1. Mn<sub>6</sub>Ni<sub>16</sub>Si<sub>7</sub> (space group No. 225): r2SCAN+rVV10 formation energy -0.52 eV per atom
2. ZrNi<sub>2</sub>Be (space group No. 62): r²SCAN formation energy -0.46 eV per atom
3. MoMn<sub>3</sub>B<sub>4</sub> (space group No. 25): r²SCAN formation energy -0.47 eV per atom
4. K<sub>2</sub>Cu<sub>2</sub>GeS<sub>4</sub> (space group No. 21): HSE06 formation energy -0.75 eV per atom